harmonic transition-state theory on rev-vdW-DF2 predicts that the reaction AlH(N(CH3)3)* → Al(N(CH3)3)* + H* on Rh(111) (remark: this method missed its lab check on barriers) has a log₁₀(k_−1/s⁻¹), reverse step, per site with θ = 1 for each reacting adsorbate, T = 300 °C of 12.3.
PBE0-D3(BJ)//ωB97X-D3(BJ) predicts that electron-impact ion-pair formation of Nb⁺ and I⁻ from gas-phase NbI (remark: not checked against measurements; an atom's spin-orbit lowering may be too small) has a minimum energy thermochemically required for the reaction at 0 K of 7.08 eV.
ωB97M-V//ωB97X-D3(BJ) gives gaseous RhCp(CO)(N2)⁺ (cation of: carbonyl(cyclopentadienyl)(dinitrogen)rhodium) a spin multiplicity of the ground state of 2.
harmonic transition-state theory on optB88-vdW//rev-vdW-DF2 gives the elementary step MoN(CO)2* → Mo(CO)2* + N* over Mo/N-terminated β-Mo2N(001) (remark: the same calculation in rev-vdW-DF2 missed its lab check on barriers; the barrier may be far too high, as the path may not begin at the reactant's lowest pose) a log10 of the forward rate constant in s⁻¹ at 200 °C of 4.5, a log10 of the forward rate constant in s⁻¹ at 300 °C of 6.0 and a log10 of the forward rate constant in s⁻¹ at 400 °C of 7.0.
scalar-relativistic ωB97M-V predicts that an isolated pair of neutral Sb atoms (lowest electronic state found, head-on collision, by centre-of-mass energy) (remark: not checked against measurements) has a closest-approach distance at 1 eV of 2.012 Å, a closest-approach distance at 3 eV of 1.932 Å, a closest-approach distance at 10 eV of 1.766 Å, a closest-approach distance at 30 eV of 1.540 Å, a closest-approach distance at 100 eV of 1.253 Å and a closest-approach distance at 300 eV of 1.002 Å.
r2SCAN meta-GGA gives cadmium interstitial in amorphous SiO2 (charge state 0, ground-state site in each structural model, averaged over models) (remark: not checked against measurements; a learned potential made the glass) a solution energy relative to bulk Cd of 0.97 eV and an E_sol (ref. free Cd atom) of -0.10 eV.
transition-state theory on optB88-vdW//r2SCAN+rVV10 gives the reaction [C4H9S]* + Ru(EtCp)2 → EtCp* + [C4H9S]Ru(EtCp) (Ru(EtCp)2 = bis(ethylcyclopentadienyl)ruthenium) at a full inhibitor layer of butanethiol (bound by BuSH + OH* → C4H9S* + H2O; 5.7 per nm²) on w-CoO(0001) with a bridging OH density of 5.7 × 10¹⁴ cm⁻² (Co native oxide model) (surface cell area 1.40 nm², p = 10 Pa) (remark: not checked against measurements; a structure isn't fully relaxed; from a constrained structure, not a true saddle; this method nearly closes the oxide's gap; with estimated vibrations) a common logarithm of the forward reaction rate coefficient (per second, from the adsorbed state) at 250 °C of -80.9.
r2SCAN+rVV10 gives Ti-substituted Pca2₁ HfO2, 6.25% of cation sites ((111)-oriented film at -2% biaxial strain, single Hf30Ti2O64 special quasirandom structure) an effective coordination number of Ti of 6.3, an average bond length of Ti of 2.020 Å, an effective coordination number of Hf of 6.8, an average bond length of Hf of 2.115 Å, an effective coordination number of O of 3.4 and an average bond length of O of 2.106 Å.
PBEsol ΔSCF on r2SCAN+rVV10 geometries predicts that a Cl atom (bonded to Zr, and to Al of the surface; Cl-Zr 2.58 Å, Cl-surface Al 2.29 Å) of intact adsorbed ZrCl4 on clean α-Al2O3(0001) surface (areal coverage of 0.73 per square nanometer) (remark: not checked against measurements) has a Cl 2p3/2 BE shift (reference: Cl attached to Zr in ZrCl4 vapor) of -0.94 eV.
r2SCAN + transition-state theory with r2SCAN vibrations predicts that the adatom in the W/bcc-W(110) system (ideal bulk-truncated surface) (remark: this method missed its lab check) has a decimal logarithm of the defect diffusivity in cm²/s for surface migration along [001] at 300 °C of -11.3, a common logarithm of the surface mass-transport product δD (cm³/s) for diffusion along [001] at 100 °C of -40.8, a common logarithm of the surface mass-transport product δD (cm³/s) for diffusion along [001] at 300 °C of -30.1 and a common logarithm of the surface mass-transport product δD (cm³/s) for diffusion along [001] at 400 °C of -27.2.
HSE06 hybrid DFT predicts that interstitial O in amorphous In-Ga-Zn oxide (In:Ga:Zn = 3:2:1) (at a site where it rests at charge 0 as a peroxide ion, with O bonded to In at 2.14 Å, In at 2.14 Å, and O bonded to Zn at 1.96 Å, In at 2.24 Å, Zn at 2.30 Å, Fermi level at the conduction band minimum, against ½O2) (remark: a learned potential made the glass; not checked against measurements, and a related check on crystals missed; one site in one model) has a defect formation energy E^f[X^q] for q = 0 of 1.21 eV and a defect formation energy E^f[X^q] for q = -2 of -0.91 eV.
HSE06 on r2SCAN geometries gives an O atom (bonded to 1 In, 1 Ga and 1 Zn at 1.83 to 2.09 Å) (the higher in coupling of 2 such) in a-InGaZnO4 at a low density of 4.75 g/cm³ (defect-free, melt-quenched sample 7) (remark: such values missed their lab check; a learned potential made the glass) a ¹⁷O C_Q of 5.34 MHz.
harmonic transition-state theory on rev-vdW-DF2 predicts that the reaction Al(CH3CH(CH2)CH3)3Cl* → Al(CH3CH(CH2)CH3)2Cl* + CH3CH(CH2)CH3* on Al-terminated γ-TiAl(110) (remark: this method missed its lab check on barriers; only an estimate, as no saddle converged) has a log10 of the forward rate constant in s⁻¹ at 200 °C of 9.1, a log10 of the forward rate constant in s⁻¹ at 300 °C of 9.8, a log10 of the forward rate constant in s⁻¹ at 400 °C of 10.3 and a log₁₀(k_−1/s⁻¹), reverse step, per site with θ = 1 for each reacting adsorbate, T = 300 °C of 6.6.
PBEsol ΔSCF on r2SCAN+rVV10 geometries predicts that an O atom (in C4H12NOSi; bonded to H and Si; accepting an H bond from O, donating an H bond to O) of the adsorbed product of the step O-SiH2(NEt2)* + N2O → O-SiH(NEt2)(OH)* + N2 (earlier: SiH2(NEt2)2 binds at O-H and loses NEt2 as HNEt2) on α-cristobalite SiO2(101) with 4.9 single silanols per nm² (coverage 0.61 per nm²) (remark: its lab check passed, but had no case like this; the product may have lower forms) has an O 1s core-electron binding energy (CEBE) from the adsorbate-free substrate's vacuum level on a scale anchored to one measured line of 538.20 eV and an O 1s chemical shift referenced to the substrate's own O 1s line of 0.26 eV.
RPBE//r2SCAN+rVV10 gives the etch step *TaCl3 + *Cl → TaCl4(g) (the Ta is an adatom, and takes Cl from the terrace) on Ta(110) at a terrace loading of 0.8 Cl/nm² (1.23 nm² supercell) (remark: not checked against measurements; the open-shell product is less sure) a reaction energy to the separated products of 3.11 eV.
r2SCAN with semicore states predicts that an O atom (bonded to 4 In at 2.10 to 2.31 Å) in non-crystalline In–Ga–Zn oxide with [In]:[Ga]:[Zn] = 4:1:1 (defect-free, melt-quenched sample 1) (remark: such values missed their lab check; a learned potential made the glass) has a ¹⁷O C_Q of -2.13 MHz.